Computed values

Compound, System, Functional, Remark, Interaction energy (1.1 Å apart) [eV], Interaction energy (1.2 Å apart) [eV], Interaction energy (1.3 Å apart) [eV], Interaction energy (1.4 Å apart) [eV], Interaction energy (1.5 Å apart) [eV], Interaction energy (1.6 Å apart) [eV]
an isolated pair of neutral Al and Zr atoms, "lowest electronic state found, relative to the separate atoms", scalar-relativistic PBE0, not checked against measurements, 70.70, 46.50, 30.46, 20.01, 13.15, 8.457